DFT results

Compound & Space group & Functional & Remark & Energy relative to the P6322 order [meV/atom] \\
\hline
Zr3C2N & P-31m & r2SCAN+D3(BJ)-ATM & doubtful: it includes the strain energy of another functional's geometry & 4.692 \\